Calculated properties

Ag2NiO2 (space group C2/m) / r2SCAN+DMFT at 600 K with no U on the anions, paramagnetic, from the conductivity under 0.5 eV / effective plasma frequency ω_p from the DMFT optical spectral weight below 0.5 eV: 3.62 eV
GaFeMn2 (space group Imm2, no. 44) / r2SCAN+DMFT at 600 K with a fixed double counting, paramagnetic, from the conductivity under 0.5 eV / effective plasma frequency ω_p from the DMFT optical spectral weight below 0.5 eV: 3.86 eV